Relaxed structures from a DFT study of Ti on In's site at the P core of the 90° Shockley partial in InP (F-43m)

They can include metastable forms and reference structures, such as a clean host or a free molecule. Learned potentials proposed many of the starting structures, and made any amorphous part.

The defect in the dipole's cell (In287P288Ti, net moment 1 μB), relaxed in r2SCAN:
576
Lattice="20.4103 -20.5032 0.021 22.9027 20.5032 -0.0398 0 0 16.707" pbc="T T T"
In 18.7 -13.239 0.01
P 11.42 -10.678 0.027
P 18.674 -10.678 0.006
P 21.137 -7.263 0.002
P 28.302 -7.266 0
In 8.952 -6.367 0.017
In 23.546 -6.399 -0.001
In 30.702 -6.432 0.021
P 30.782 -3.866 0.005
P 37.679 -3.902 0.016
P 8.851 -3.812 0.017
P 23.696 -3.838 -0.006
In 3.96 -2.977 0.01
In 18.932 -2.986 -0.003
P 19.367 -0.452 -0.009
In 1.087 0.426 0.017
In 8.182 0.406 0.037
P 36.878 2.938 -0.013
P 22.073 2.991 -0.012
In 17.377 3.901 -0.007
In 24.489 3.866 -0.015
P 17.441 6.445 0.003
P 24.6 6.421 -0.007
P 31.884 6.36 0.038
In 34.312 7.239 0
In 19.831 7.284 -0.007
In 27.02 7.267 -0.001
P 12.648 9.792 -0.015
P 19.84 9.836 0.001
P 27.053 9.828 -0.006
In 15.041 10.629 0.03
In 22.235 10.697 -0.009
In 29.473 10.686 0.008
P 29.44 13.248 -0.013
P 22.18 13.255 -0.012
In 17.383 14.046 0.005
In 24.585 14.107 -0.019
P 24.45 16.663 -0.033
In 19.634 17.496 -0.029
P 3.516 -0.441 0.075
In 31.869 3.782 0.111
P 15.004 13.179 0.085
In 14.545 0.593 0.195
In 33.185 -3.088 0.276
P 33.913 -0.617 0.882
In 12.055 0.595 1.462
P 35.959 -0.542 1.815
P 12.754 -3.72 1.929
In 12.674 -6.298 2.031
P 30.044 -0.497 2.004
In 25.393 0.446 1.99
P 11.425 3.039 2.013
In 6.754 3.896 2.033
In 13.786 3.942 2.046
In 9.065 7.282 2.029
P 17.619 -17.515 2.096
In 20.03 -16.653 2.1
P 19.908 -14.1 2.095
P 27.082 -14.06 2.067
In 15.028 -13.276 2.103
In 22.315 -13.244 2.093
P 15.036 -10.695 2.096
P 22.283 -10.687 2.089
P 29.45 -10.678 2.076
In 31.86 -9.894 2.086
In 10.217 -9.764 2.116
In 17.463 -9.829 2.097
In 24.683 -9.823 2.089
P 31.851 -7.354 2.091
P 17.518 -7.261 2.1
P 24.72 -7.267 2.085
P 10.232 -7.178 2.104
In 19.944 -6.406 2.093
In 27.119 -6.423 2.083
P 27.228 -3.864 2.073
P 5.221 -3.815 2.109
P 20.101 -3.845 2.096
In 36.525 -3.08 2.127
In 22.525 -2.968 2.079
In 29.623 -3.038 2.089
In 7.645 -2.914 2.143
In 15.281 -2.928 2.058
P 15.907 -0.441 2.116
P 22.952 -0.427 2.057
In 4.778 0.43 2.134
In 18.28 0.425 2.106
In 40.804 0.436 2.075
P 4.39 2.977 2.073
P 18.507 2.983 2.081
P 25.711 2.993 2.06
In 35.563 3.688 2.097
In 28.165 3.825 2.07
In 20.899 3.855 2.081
P 35.512 6.293 2.078
P 21.005 6.413 2.084
P 28.244 6.393 2.08
P 13.84 6.476 2.08
In 30.677 7.241 2.131
In 16.244 7.264 2.092
In 23.405 7.282 2.083
P 16.244 9.81 2.113
P 23.436 9.841 2.082
P 30.707 9.822 2.096
In 18.634 10.664 2.091
In 25.847 10.699 2.081
P 18.583 13.217 2.092
P 25.811 13.261 2.073
In 20.967 14.091 2.08
In 28.228 14.128 2.078
P 20.832 16.649 2.063
In 23.22 17.513 2.055
P 22.81 20.057 2.065
In 34.231 -6.525 2.22
P 33.036 2.884 2.246
P 7.232 -0.376 2.255
P 34.183 -3.982 2.4
In 32.348 0.419 2.634
P 12.319 -0.419 3.854
Ti 37.065 0.36 3.919
In 28.835 0.429 4.042
In 11.646 -2.884 4.089
P 26.45 -0.44 4.13
P 39.461 -0.424 4.102
P 14.923 2.973 4.119
P 7.874 3.105 4.143
In 39.258 3.793 4.133
In 10.265 3.938 4.111
P 10.255 6.481 4.119
P 24.436 16.649 4.146
In 19.642 17.548 4.14
P 21.227 -17.52 4.185
In 23.628 -16.661 4.186
P 16.261 -14.139 4.184
P 23.505 -14.107 4.181
In 18.684 -13.267 4.182
In 25.901 -13.252 4.173
P 11.422 -10.683 4.195
P 18.67 -10.702 4.179
P 25.854 -10.699 4.174
In 28.251 -9.872 4.168
In 13.835 -9.77 4.173
In 21.084 -9.839 4.177
P 21.138 -7.278 4.175
P 28.25 -7.33 4.173
P 13.862 -7.185 4.152
In 30.662 -6.592 4.184
In 16.312 -6.366 4.183
In 23.543 -6.406 4.171
In 9.031 -6.236 4.195
P 30.646 -4.068 4.16
P 37.712 -3.904 4.207
P 16.433 -3.803 4.19
P 23.688 -3.848 4.166
P 9.066 -3.63 4.201
In 3.937 -2.989 4.187
In 18.9 -2.965 4.177
In 26.093 -2.987 4.16
P 3.532 -0.447 4.177
P 19.365 -0.434 4.233
In 1.128 0.433 4.158
In 14.716 0.4 4.193
In 21.794 0.437 4.175
P 36.835 2.811 4.159
P 29.359 2.949 4.181
P 22.088 2.989 4.163
In 17.311 3.831 4.161
In 24.505 3.858 4.153
P 17.408 6.391 4.179
P 24.616 6.421 4.163
P 31.88 6.351 4.241
In 34.312 7.232 4.163
In 12.652 7.289 4.167
In 19.802 7.251 4.171
In 27.035 7.282 4.165
P 12.64 9.829 4.173
P 19.826 9.808 4.175
P 27.08 9.851 4.165
In 15.049 10.617 4.209
In 22.221 10.678 4.17
In 29.502 10.734 4.175
P 22.173 13.236 4.164
P 29.509 13.315 4.16
In 17.394 14.046 4.186
In 24.576 14.094 4.159
In 31.853 3.771 4.328
P 15.027 13.157 4.26
In 8.357 0.587 4.383
In 32.932 -3.122 4.473
P 32.271 -0.634 5.109
In 10.844 0.587 5.652
P 30.195 -0.628 5.946
P 36.207 -0.456 6.039
In 40.813 0.427 6.148
In 29.592 -3.121 6.234
In 25.36 0.461 6.244
P 11.43 3.037 6.175
In 20.889 3.841 6.248
In 13.82 3.857 6.222
In 28.13 3.857 6.242
P 13.834 6.414 6.237
P 35.559 6.395 6.25
In 9.066 7.277 6.22
P 25.802 13.243 6.245
In 20.97 14.097 6.248
In 28.217 14.106 6.242
P 20.834 16.657 6.228
In 23.223 17.524 6.233
P 22.845 20.072 6.2
P 17.6 -17.523 6.264
In 20.016 -16.663 6.27
P 19.9 -14.106 6.273
P 27.081 -14.066 6.275
In 22.309 -13.252 6.269
In 15.071 -13.228 6.268
P 15.053 -10.661 6.257
P 22.276 -10.693 6.268
P 29.451 -10.678 6.259
In 31.855 -9.874 6.287
In 10.219 -9.768 6.281
In 17.479 -9.818 6.264
In 24.675 -9.83 6.259
P 17.53 -7.258 6.257
P 24.708 -7.275 6.262
P 31.85 -7.332 6.296
P 10.232 -7.181 6.28
In 19.954 -6.405 6.261
In 27.11 -6.449 6.263
In 12.672 -6.3 6.265
P 27.198 -3.894 6.258
P 5.2 -3.844 6.266
P 20.107 -3.849 6.254
P 12.742 -3.716 6.27
In 22.53 -2.976 6.256
In 36.514 -3.017 6.266
In 7.613 -2.921 6.266
In 15.249 -2.912 6.3
P 6.989 -0.434 6.317
P 22.956 -0.437 6.261
In 4.62 0.424 6.3
In 18.122 0.432 6.307
P 4.38 2.982 6.26
P 18.484 2.978 6.254
P 25.691 3.006 6.252
In 35.648 3.834 6.252
In 6.755 3.887 6.259
P 20.999 6.403 6.257
P 28.233 6.417 6.261
In 16.228 7.246 6.269
In 23.402 7.268 6.25
In 30.665 7.267 6.305
P 16.24 9.796 6.295
P 23.433 9.829 6.255
P 30.702 9.84 6.271
In 18.633 10.649 6.265
In 25.844 10.684 6.252
P 18.592 13.201 6.265
In 34.242 -6.519 6.362
P 15.661 -0.376 6.417
P 33.225 2.938 6.422
P 34.201 -3.971 6.472
In 33.891 0.466 6.778
P 10.572 -0.436 8.029
In 29.133 0.438 8.186
In 37.368 0.411 8.153
In 25.893 -13.202 8.347
P 25.872 -10.653 8.349
In 28.277 -9.821 8.345
P 13.895 -7.232 8.329
P 37.69 -3.923 8.344
P 16.486 -3.843 8.345
P 23.698 -3.837 8.347
In 18.931 -2.986 8.35
In 26.104 -2.96 8.339
In 11.27 -2.904 8.261
P 19.366 -0.452 8.344
P 39.748 -0.456 8.286
P 26.647 -0.431 8.257
In 21.768 0.442 8.328
P 36.875 2.94 8.337
P 7.932 2.981 8.324
P 22.072 2.991 8.342
P 29.394 2.978 8.307
P 15.001 3.106 8.334
In 10.292 3.893 8.275
In 17.376 3.901 8.347
In 24.488 3.867 8.338
In 39.292 3.852 8.324
P 10.253 6.441 8.301
P 24.599 6.422 8.346
In 12.655 7.248 8.324
In 34.309 7.245 8.344
In 19.831 7.284 8.348
P 12.647 9.791 8.337
P 27.053 9.829 8.348
In 22.236 10.696 8.344
P 29.44 13.248 8.341
P 22.181 13.253 8.339
In 17.389 14.031 8.345
In 24.587 14.105 8.335
P 24.454 16.661 8.32
In 19.639 17.492 8.326
P 21.215 -17.522 8.361
In 23.613 -16.659 8.364
P 16.28 -14.093 8.363
P 23.509 -14.099 8.358
In 18.7 -13.238 8.363
P 11.418 -10.673 8.375
P 18.675 -10.677 8.359
In 13.844 -9.802 8.352
In 21.09 -9.824 8.356
P 21.138 -7.263 8.356
P 28.304 -7.265 8.352
In 8.952 -6.366 8.371
In 16.336 -6.397 8.35
In 23.547 -6.399 8.352
In 30.704 -6.432 8.373
P 30.787 -3.865 8.357
P 8.851 -3.812 8.37
In 3.964 -2.978 8.363
P 3.529 -0.441 8.423
In 1.105 0.427 8.361
In 8.182 0.405 8.39
P 17.441 6.445 8.356
P 31.885 6.357 8.389
In 27.019 7.268 8.352
P 19.84 9.835 8.356
In 15.04 10.628 8.382
In 29.473 10.686 8.361
P 15.005 13.178 8.437
In 14.545 0.593 8.549
In 31.872 3.777 8.458
In 33.189 -3.083 8.627
P 33.952 -0.61 9.22
In 12.054 0.595 9.816
P 36.013 -0.627 10.079
P 12.754 -3.719 10.283
In 25.391 0.447 10.341
P 17.622 -17.505 10.445
P 19.912 -14.094 10.448
P 27.081 -14.061 10.42
In 22.319 -13.241 10.446
P 15.037 -10.687 10.448
P 22.286 -10.684 10.442
P 29.447 -10.681 10.429
In 31.858 -9.901 10.439
In 17.465 -9.824 10.449
In 24.685 -9.822 10.441
P 31.845 -7.361 10.443
P 24.721 -7.266 10.438
In 19.945 -6.404 10.446
In 27.121 -6.422 10.436
In 12.674 -6.298 10.384
P 27.23 -3.863 10.426
P 20.101 -3.843 10.449
In 22.526 -2.967 10.431
In 29.626 -3.041 10.441
In 15.281 -2.928 10.412
P 30.055 -0.499 10.351
P 22.951 -0.426 10.409
In 40.846 0.451 10.398
P 4.389 2.976 10.427
P 11.424 3.039 10.366
P 18.507 2.983 10.435
P 25.711 2.994 10.413
In 35.546 3.722 10.427
In 28.165 3.827 10.422
In 6.754 3.895 10.386
In 13.786 3.941 10.399
In 20.899 3.856 10.436
P 35.509 6.318 10.423
P 21.004 6.414 10.439
P 28.244 6.394 10.433
P 13.84 6.476 10.434
In 9.064 7.28 10.382
In 16.244 7.264 10.445
In 23.404 7.282 10.437
P 23.436 9.842 10.436
P 30.707 9.821 10.449
In 18.633 10.666 10.446
In 25.847 10.7 10.436
P 18.582 13.219 10.446
P 25.811 13.261 10.428
In 20.969 14.086 10.431
In 28.228 14.128 10.432
P 20.836 16.641 10.415
In 23.223 17.512 10.407
P 22.837 20.057 10.406
In 20.034 -16.648 10.451
In 15.031 -13.266 10.453
In 10.217 -9.764 10.469
P 17.518 -7.257 10.453
P 10.232 -7.178 10.457
P 5.221 -3.815 10.463
In 36.517 -3.141 10.45
In 7.646 -2.914 10.497
P 15.906 -0.441 10.47
In 4.78 0.43 10.489
In 18.279 0.426 10.46
In 30.678 7.239 10.483
P 16.244 9.81 10.466
In 34.224 -6.536 10.571
P 7.234 -0.377 10.609
P 33.036 2.886 10.598
P 34.167 -3.996 10.752
In 32.361 0.416 10.977
P 12.318 -0.418 12.209
In 37.089 0.427 12.349
In 11.645 -2.884 12.443
P 39.565 -0.437 12.417
In 28.836 0.429 12.385
P 21.226 -17.519 12.538
In 23.627 -16.661 12.54
P 16.276 -14.104 12.535
P 23.505 -14.107 12.534
In 25.9 -13.253 12.526
In 18.697 -13.247 12.535
P 11.422 -10.68 12.549
P 18.677 -10.687 12.532
P 25.853 -10.7 12.528
In 28.25 -9.874 12.522
In 13.836 -9.767 12.527
In 21.091 -9.831 12.53
P 21.141 -7.272 12.528
P 28.248 -7.331 12.526
P 13.862 -7.183 12.506
In 30.66 -6.595 12.538
In 16.313 -6.365 12.537
In 23.546 -6.403 12.524
In 9.032 -6.238 12.55
P 30.642 -4.071 12.514
P 16.433 -3.801 12.543
P 23.689 -3.846 12.518
In 3.936 -2.989 12.542
In 18.901 -2.964 12.531
In 26.094 -2.985 12.512
P 3.533 -0.447 12.533
P 26.451 -0.438 12.479
In 1.129 0.433 12.512
In 14.715 0.4 12.547
In 21.794 0.438 12.528
P 29.358 2.949 12.533
P 14.923 2.973 12.473
P 22.089 2.989 12.517
P 36.848 2.97 12.499
P 7.873 3.104 12.497
In 17.311 3.832 12.515
In 39.288 3.84 12.486
In 10.265 3.937 12.465
In 24.506 3.859 12.506
P 17.407 6.391 12.532
P 24.617 6.422 12.517
P 10.255 6.48 12.473
In 34.31 7.238 12.518
In 12.652 7.287 12.521
In 19.801 7.254 12.526
In 27.036 7.283 12.519
P 12.639 9.827 12.526
P 19.824 9.812 12.532
P 27.081 9.851 12.519
In 22.221 10.678 12.525
In 29.503 10.734 12.529
P 22.171 13.236 12.52
P 29.509 13.315 12.514
In 17.391 14.047 12.542
In 24.574 14.094 12.514
P 24.434 16.649 12.5
In 19.636 17.527 12.49
P 37.7 -3.899 12.558
P 9.066 -3.631 12.556
P 19.365 -0.433 12.587
P 31.88 6.351 12.595
In 15.048 10.615 12.562
P 15.024 13.155 12.613
In 8.354 0.586 12.74
In 31.85 3.772 12.682
In 32.928 -3.126 12.833
P 32.258 -0.634 13.461
In 10.842 0.587 14.007
P 30.182 -0.631 14.293
P 36.122 -0.497 14.501
In 40.811 0.435 14.514
P 11.43 3.036 14.529
P 17.599 -17.517 14.618
In 20.018 -16.661 14.624
P 19.901 -14.104 14.626
P 27.079 -14.067 14.629
In 22.311 -13.252 14.624
In 15.073 -13.224 14.625
P 15.054 -10.657 14.612
P 22.277 -10.693 14.622
P 29.448 -10.682 14.613
In 31.852 -9.879 14.641
In 10.22 -9.77 14.639
In 17.48 -9.814 14.619
In 24.676 -9.83 14.613
P 17.531 -7.255 14.611
P 24.707 -7.276 14.616
P 10.233 -7.183 14.635
In 27.109 -6.45 14.617
In 19.955 -6.404 14.615
In 12.673 -6.301 14.619
P 27.193 -3.896 14.612
P 5.199 -3.844 14.621
P 20.108 -3.848 14.608
P 12.743 -3.716 14.624
In 29.586 -3.125 14.587
In 22.53 -2.976 14.609
In 36.504 -3.044 14.631
In 7.611 -2.921 14.621
P 22.957 -0.437 14.614
In 25.362 0.461 14.596
P 4.378 2.981 14.615
P 18.485 2.978 14.608
P 25.692 3.005 14.605
In 20.89 3.841 14.601
In 35.636 3.844 14.628
In 6.754 3.885 14.613
In 13.82 3.857 14.576
In 28.131 3.857 14.595
P 13.834 6.414 14.591
P 21 6.403 14.61
P 28.235 6.416 14.615
P 35.557 6.403 14.608
In 16.228 7.247 14.622
In 9.064 7.274 14.574
In 23.403 7.269 14.604
P 16.239 9.797 14.649
P 23.433 9.829 14.61
P 30.703 9.84 14.625
In 18.629 10.657 14.621
In 25.844 10.684 14.606
P 18.585 13.212 14.627
P 25.801 13.244 14.599
In 20.968 14.095 14.604
In 28.216 14.106 14.596
P 20.829 16.654 14.583
In 23.218 17.523 14.586
P 22.84 20.073 14.555
P 31.843 -7.338 14.651
In 34.234 -6.531 14.716
In 15.25 -2.912 14.655
P 6.984 -0.434 14.674
In 4.614 0.423 14.659
In 18.122 0.432 14.661
In 30.666 7.267 14.659
P 34.19 -3.988 14.829
P 15.661 -0.376 14.77
P 33.216 2.94 14.78
In 33.835 0.463 15.165
P 10.572 -0.437 16.384
In 29.131 0.436 16.539
In 37.347 0.403 16.548
In 11.27 -2.904 16.615
P 39.733 -0.454 16.647
P 26.645 -0.432 16.61
In 10.292 3.893 16.629
P 21.213 -17.522 16.716
In 23.612 -16.661 16.719
P 16.28 -14.095 16.718
P 23.507 -14.101 16.713
In 25.891 -13.204 16.701
P 25.871 -10.654 16.703
In 13.844 -9.804 16.709
In 21.09 -9.824 16.71
In 28.275 -9.822 16.699
P 13.895 -7.233 16.684
In 16.336 -6.397 16.705
P 16.486 -3.843 16.699
In 26.103 -2.96 16.693
In 21.77 0.441 16.682
P 7.932 2.981 16.678
P 29.394 2.977 16.662
P 15.001 3.107 16.688
In 39.292 3.85 16.682
P 10.254 6.441 16.655
In 12.655 7.249 16.679
